formula & symmetry & theory & result \\
\hline
orthorhombic SnGeS2 & Pmm2 & DFT-r2SCAN & ε″ (interband, 3 eV) 19; ε″ (interband, 5 eV) 9.2 \\
tetragonal FeZnAl2 & P4/mmm & DFT-r2SCAN & ε″ (interband, 0.5 eV) 62; ε″ (interband, 0.75 eV) 38; ε″ (interband, 1 eV) 36; ε″ (interband, 1.25 eV) 36; ε″ (interband, 1.5 eV) 29; ε″ (interband, 2 eV) 25 \\
Y4GeTe4 & C2/m & r²SCAN+rVV10 & ε″ (interband, 0.5 eV) 0.00; ε″ (interband, 0.75 eV) 1.9; ε″ (interband, 1 eV) 4.2; ε″ (interband, 1.25 eV) 6.4; ε″ (interband, 1.5 eV) 7.1; ε″ (interband, 2 eV) 9.5 \\
orthorhombic Mg2PdAg5 & Pbam & DFT-r2SCAN & ε″ (interband, 0.5 eV) 104; ε″ (interband, 0.75 eV) 26; ε″ (interband, 1 eV) 12; ε″ (interband, 1.25 eV) 7.4; ε″ (interband, 1.5 eV) 5.3; ε″ (interband, 2 eV) 3.6 \\
rhombohedral Y2Ni6SiB & R-3m & DFT-r2SCAN & ε″ (interband, 0.5 eV) 63; ε″ (interband, 0.75 eV) 68; ε″ (interband, 1 eV) 58; ε″ (interband, 1.25 eV) 37; ε″ (interband, 1.5 eV) 26; ε″ (interband, 2 eV) 14 \\
cubic ZrCu5 & F-43m & DFT-r2SCAN & ε″ (interband, 3 eV) 11; ε″ (interband, 5 eV) 9.3 \\
monoclinic Pd8GeTe2 & C2/m & DFT-r2SCAN & ε″ (interband, 0.5 eV) 80; ε″ (interband, 0.75 eV) 43; ε″ (interband, 1 eV) 31; ε″ (interband, 1.25 eV) 24; ε″ (interband, 1.5 eV) 22; ε″ (interband, 2 eV) 18 \\
Pt3Al & Pm-3m & DFT-r2SCAN & ε″ (interband, 3 eV) 16; ε″ (interband, 5 eV) 7.0 \\
orthorhombic Ba8RhPd2Pt & Cmmm & DFT-r2SCAN & ε″ (interband, 0.5 eV) 23; ε″ (interband, 0.75 eV) 24; ε″ (interband, 1 eV) 21; ε″ (interband, 1.25 eV) 20; ε″ (interband, 1.5 eV) 18; ε″ (interband, 2 eV) 8.0 \\
tetragonal CaPd4Si3 & P4/mmm & DFT-r2SCAN & ε″ (interband, 3 eV) 7.3; ε″ (interband, 5 eV) 6.6 \\
Rh3Ga2Al2 & R-3m & DFT-r2SCAN & ε″ (interband, 3 eV) 7.1; ε″ (interband, 5 eV) 7.4 \\
tetragonal MnFe2Ni & I4/mmm & DFT-r2SCAN & ε″ (interband, 3 eV) 21; ε″ (interband, 5 eV) 6.6 \\
Sr2HfPt4Ga3 & P-4m2 & DFT-r2SCAN & ε″ (interband, 3 eV) 9.3; ε″ (interband, 5 eV) 6.8 \\
orthorhombic Pd3PtIn2 & Cmmm & DFT-r2SCAN & ε″ (interband, 0.5 eV) 42; ε″ (interband, 0.75 eV) 45; ε″ (interband, 1 eV) 42; ε″ (interband, 1.25 eV) 32; ε″ (interband, 1.5 eV) 23; ε″ (interband, 2 eV) 19 \\
Y2RhCuGa4 & Amm2 & DFT-r2SCAN & ε″ (interband, 3 eV) 14; ε″ (interband, 5 eV) 9.3 \\
orthorhombic ScMn2SiC & Cmcm & DFT-r2SCAN & ε″ (interband, 0.5 eV) 40; ε″ (interband, 0.75 eV) 31; ε″ (interband, 1 eV) 29; ε″ (interband, 1.25 eV) 26; ε″ (interband, 1.5 eV) 20; ε″ (interband, 2 eV) 20 \\